Calculated properties

1. Os2Al3 (I4/mmm), free-standing 0.63 nm diameter [100] nanowire, 7 atoms per repeat, as Al4Os3, 300 K, current along the wire: r2SCAN (remark: not checked against measurements; magnetic here, unlike the bulk, perhaps spuriously; functionals differ widely on its moments; another spin state competes) G$_{ball}$ 2.14 G₀, Sharvin conductance per unit cross section G$_{Sh}$/A 0.539 ×10¹⁵ S/m², ballistic conductance per unit area relative to bulk 1.01, relative conductivity σ/σ$_{bulk}$ (constant-τ approximation, same τ for both) 0.550, G↑/(G↑ + G↓) in the ballistic limit (↑ = majority spin) 51 %
2. PdSi (Pnma), free-standing 0.86 nm diameter [001] nanowire, 24 atoms per repeat, as Pd12Si12, 300 K, current along the wire: RPBE on rescaled r2SCAN geometries (remark: not checked against measurements; partly reconstructed from the ideal cut) G$_{ball}$ 2.22 G₀, Sharvin conductance per unit cross section G$_{Sh}$/A 0.291 ×10¹⁵ S/m², ballistic conductance per unit area relative to bulk 0.658, relative conductivity σ/σ$_{bulk}$ (constant-τ approximation, same τ for both) 0.317